Simulation summary

α-Ga2O3 (R-3c) doped with Zr on 3.12% of the Ga sites (1.3×10²¹ cm⁻³), neutral dopants arranged periodically, fixed undoped r2SCAN cell, without spin-orbit interaction; TASK on r2SCAN geometries (remark: not checked against measurements); free-electron-to-donor ratio n/ND 1
adsorbed Ta monomer on Au(111) stretched biaxially by 1.5%; r2SCAN+rVV10 (remark: not checked against measurements; the adatom is metastable, as it's lower once it enters or rearranges the surface); lowest hopping diffusion barrier 0.144 eV; exchange diffusion barrier with a surface atom 0.124 eV
Ti2N (P42/mnm, No. 136), I_i diffusion, HI/H2 atmosphere with 1 bar of each gas, along the fastest direction [001], extrapolated from the dilute regime assuming no compound forms; PBEsol + harmonic transition-state theory on rescaled r2SCAN geometries and vibrations (remark: not checked against measurements; the lowest interstitial has a host atom off its site, which may take a high barrier to reach; in the undisturbed crystal it would dissolve less, bind to vacancies more strongly and perhaps move faster; the small cell strains the interstitial, raising its energy; the small cell strains the saddle, raising its energy; one saddle of the network is mostly a move of host atoms, with an assumed prefactor; reaching this path from the most stable site may cost more); common logarithm of the permeability coefficient in atoms per metre per second at 100 °C -76.9; common logarithm of the permeability coefficient in atoms per metre per second at 400 °C -35.5; common logarithm of the permeability coefficient in atoms per metre per second at 800 °C -16.2
InP(110) (clean surface), etch step *PH + HCl(g) → Cl (on 1 In) + *PH-H (HCl splitting its H-Cl bond; once the site has reacted with 1 HCl), simulation cell of 1.47 nm²; r2SCAN+rVV10; P-H distance at the transition state (a bond that the reaction forms) 1.68 Å; scissile Cl–H bond length in the transition structure 1.64 Å; lower limit on the imaginary-mode frequency νi at the saddle point 550 1/cm
loss of one H atom from adsorbed CH3C(CH2)NC(CH3)NCH(CH2)CH2 to the surface, forming CH2CH(CH2)NC(CH3)NC(CH2)CH2* and H*, on Al-terminated NiAl(100); optB88-vdW//rev-vdW-DF2 (remark: not checked against measurements); ΔEr (each adsorbed species calculated separately) -0.54 eV
O interstitial near where Al2O3 meets the (0001) face of GaN, 2.9 Å into the amorphous Al2O3 from interface 2, the N face, (000-1), of GaN against Al2O3, bonded to 2 Al + 1 O at charge 0, bonded to 4 Al at charge -2, Fermi level at the VBM of GaN, against O2 molecules; r²SCAN (remark: one site in one model; its depth differs with its charge; not checked against measurements); formation energy for a defect charge of -1 1.30 eV; formation energy for a defect charge of -2 1.55 eV
amorphous In-Ga oxide (In:Ga = 2:1), O atom (bonded to 3 In at 2.06 to 2.08 Å), defect-free, quenched sample 7; r2SCAN with semicore states (remark: such values missed their lab check; a learned potential made the glass); ¹⁷O quadrupolar coupling constant C_Q 5.70 MHz
Ta (Im-3m), Pd on Ta's site at the 1/2⟨111⟩ edge dislocation, Burgers vector 1/2⟨111⟩, line along ⟨112⟩, glide plane (110), one defect per 8.0 Å of line; RPBE on PBEsol geometries (remark: the same calculation in r2SCAN missed its lab check); Eb to the dislocation, positive if attractive 0.30 eV
aqueous cleavage of the Si-O bond of Si(CH3)2-O in the ring Si(CH3)2O(SiH2O)2 (a cluster model of a low-k organosilicate) by HF with H3O⁺, 3 additional explicit water molecules, 1 M preassociated etchant, direct pathway without adduct formation; r2SCAN-D4/SMD//B3LYP-D4 (remark: this method missed its lab check; the change with temperature is unreliable); common logarithm of the transition-state theory (TST) rate per bond per second with 1 molar pre-associated etchant at 80 °C -1.0
alpha-GaN, Sn_Ga-H_i complex, charge +1, spin 1/2, about Cs symmetry, nucleus: Ga with 4 N at 1.93 to 1.95 Å, 3.27 Å from the atom with the most spin, mean of 2 alike; r2SCAN on HSE06 geometries (remark: this charge is never the stable one); ⁶⁹Ga nuclear quadrupole coupling eQV_zz/h 8.45 MHz; net spin within the atom's Voronoi cell 0.007 electrons
an extra Ag atom in amorphous SiO2 with one OH group to six Si, charge 0, mean over cells; r2SCAN+rVV10 on r2SCAN geometries (remark: not checked against measurements; the glass is a bond-switching model; a lower path may be missing); migration barrier over 10 Å from the lowest-energy site 0.85 eV
wurtzite AlN (P63mc, No. 186), point defect Os_Al, charge -1, spin 1, about C3v symmetry, nucleus: Al with 4 N at 1.87 to 1.93 Å, 3.27 Å from the atom with the most spin, mean of 3 alike; r2SCAN on HSE06 geometries (remark: the isotropic part lacks core polarization); ²⁷Al Fermi contact coupling A_iso 6.06 MHz; ²⁷Al dipolar hyperfine coupling b (A∥ = a_iso + 2b) 0.48 MHz
gaseous Y(NH2)(NEtMe)2⁻, doublet, anion of: amidobis(ethylmethylamido)yttrium; ωB97X-D3(BJ); Hirshfeld charge on Y 0.21 e; net charge on the amido ligand from Hirshfeld population analysis -0.36 e; least positive Hirshfeld charge on one ethylmethylamido ligand -0.44 e; most positive Hirshfeld charge on one ethylmethylamido ligand -0.41 e; Hirshfeld spin population on the Y atom 0.85; spin population of the amido fragment from Hirshfeld analysis 0.02
gaseous GaCl2(NHtBu), name: (tert-butylamido)dichlorogallium; G0W0@ωB97X-D3(BJ)//ωB97X-D3(BJ); binding energy of occupied level 1, counted from the highest, with levels of like energy grouped 9.4 eV
bilayer of GaSe-type Ga2SSe (S-Ga-Ga-Se from the bottom) on H-MoTe2 midway between AbA BccB and AbA CaaC stacking, registry given bottom first, anions in caps, strained to a shared lattice constant a; LDA (remark: not checked against measurements); energy relative to AbA BccB stacking 26.14 meV per unit cell; interlayer distance between facing atomic planes 3.329 Å; dipole potential step (upper vacuum relative to lower vacuum) 218.4 mV
wurtzite-type AlN with zinc substituted on 8.33% and titanium on 8.33% of the cation sites, (0001) film biaxially strained by +2%, one Al40Zn4Ti4N48 SQS, P reversal in 48 f.u., lowest path found, path unconstrained; r2SCAN+rVV10; transition-state volume per cation 21.98 Å3; c/a at the transition state 1.549; calculated bandgap energy (at the transition state) 1.85 eV
gaseous TiC20H40O5 in the saturated vapor over solid Ti2(thd)2(OiPr)6, molecular crystal, sp. gr. P-1, primitive cell with 1 formula unit, packing borrowed from the Hf analogue (hypothetical), fully ordered model of a disordered crystal; r2SCAN+rVV10//rev-vdW-DF2 (remark: the same calculation in rev-vdW-DF2 missed its lab check on differences between like compounds; melting and decomposition are ignored; a very soft mode may overstate the entropy and pressure); mole fraction x at the 1 Torr vapor-pressure temperature 1
dimerized Si(100) (2×1) with a single Cl chemisorbed on every dimer atom, one impact of a neutral 5 eV Cl atom, normal incidence aimed 1.91 Å from one Si and 0.14 Å from another, these lying 1.2 Å and 2.5 Å below the top respectively, slab at 0 K, host's highest atom as depth zero with negative values above it; r2SCAN molecular dynamics (remark: one trajectory, not a mean); projectile kinetic energy Ek at time 75.3 fs 5.19 eV; projectile kinetic energy Ek at time 87.1 fs 4.79 eV; projectile kinetic energy Ek at time 101.7 fs 1.62 eV; projectile kinetic energy Ek at time 104.7 fs 1.09 eV; projectile kinetic energy Ek at time 182.7 fs 0.39 eV; projectile kinetic energy Ek at time 224.7 fs 0.10 eV
Ti-O bond breaking by HF(aq) in TiO2 modeled as a Ti(OH)3-OTi(OH)3 cluster, 1 further explicit water, etchant at 1 mol/L, an alternative to the lowest path found, a path on which the metal first binds the new group; ωB97M-V/C-PCM//B3LYP-D4 (remark: this method missed its lab check; the metal has fewer neighbors than in many solids, so may react far more easily than its film; the metal may hold too few waters; ωB97M-V's barriers on metals are below measured ones; forms with a further bridge, which can be much lower, were left out); Δ‡G at 25 °C (greatest increase from the reactants or any preceding local minimum) 69.1 kJ/mol
Ru (P63/mmc, No. 194), Hf randomly substituted for Ru, concentration of 3.1 per 100 host sites; PBEsol; typical nearest-neighbor distance d(Hf–Hf) 3.71 Å; typical dNN(Hf→Ru) 2.68 Å; typical nearest-neighbor distance d(Ru–Ru) 2.61 Å
lone W adatom on the Co-alloyed Cu(111) surface, with Co in 25% of top-layer sites; PBEsol (remark: not checked against measurements; the adatom is metastable, as it's lower once it enters or rearranges the surface; the added element's arrangement is assumed); lowest hopping diffusion barrier 1.200 eV; exchange diffusion barrier with a surface atom 1.013 eV
a free-standing (111) film of 5 cation layers cut from cubic (fluorite, Fm-3m) CeO2, with 3 NH3 taken up on each face per 51 Å² cell; r2SCAN+rVV10 (remark: not checked against measurements); cation sublattice layer spacing L1–L2 (L1 at the surface, both faces averaged) 3.122 Å; cation sublattice layer spacing L2–L3 (L1 at the surface, both faces averaged) 3.135 Å
amorphous oxide with a metal composition of In:Ga:Zn = 3:2:1, O atom (bonded to 2 In and 1 Ga; 2.92 Å from the defect) at interstitial H (charge -1; as a hydroxyl; nearest metals Ga at 2.4 Å, Ga at 2.5 Å, In at 2.6 Å, In at 2.9 Å and Ga at 3.3 Å); r²SCAN (remark: such values missed their lab check; a learned potential made the glass; metals trap two of the electrons, and in HSE06 such forms are almost never as stable as charge +1); ¹⁷O quadrupolar coupling constant C_Q 5.66 MHz; asymmetry parameter of the nuclear quadrupole interaction 0.32
Ir (Fm-3m, No. 225), potassium diffusion by exchange with a vacancy, substituting for Ir, as a complex with a vacant Ir site; RPBE on r2SCAN geometries (remark: the same calculation in r2SCAN missed its lab check on differences between solutes); diffusion activation energy at the equilibrium vacancy concentration 3.11 eV; Q at fixed vacancy concentration 1.63 eV